Calculated properties

Calculations on W2CdZn5N8 (#1) with DFT (r2SCAN) yield a mean distance from Cd to its 4 nearest neighbours of 2.233 Å.
Calculations on a sheet of In2TeSe (Cm) (1 layer) with HSE06@PBE yield a calculated band gap of 2.09 eV.
With DFT (r2SCAN), we obtain for the AlGaInP3 (110) surface (#20) (d_slab = 5.3 Å) an ionization potential of 4.68 eV.
Calculations on CdSrBa2Ge4Si (#8) with BLYP (remark: doubtful: it includes the strain energy of another functional's geometry) yield an energy of mixing from Sr3CdGe4Si and Ba3CdGe4Si in the Cm structure of 2.207 meV/atom.